When LiNbTcN3 [Pnma] (no spin) is calculated with DFT (r2SCAN), the volume per atom is 10 Å³/atom.